Calculated properties

| Compound | Case | Method | Remark | Log10 of the rate of crossing the barrier in s⁻¹ (from the gas at 1 Torr, per free site, 400 °C) | Log10 of the rate of crossing the barrier in s⁻¹ (from the gas at 1 Torr, per free site, 600 °C) | Log10 of the rate of crossing the barrier in s⁻¹ (from the gas at 1 Torr, per free site, 800 °C) | Log10 of the rate of crossing the barrier in s⁻¹ (from the gas at 1 Torr, per free site, 1000 °C) |
|---|---|---|---|---|---|---|---|
| H-covered Si(110) | reaction CH3(g) + H* → CH4(g) (abstraction by a radical) at a surface Si atom, 1.25 nm² cell | transition-state theory on HSE06-D3(BJ)//r²SCAN+rVV10 with a ωB97M-V cluster correction | r2SCAN+rVV10 missed its lab check on barriers | 3.3 | 3.6 | 3.8 | 4.0 |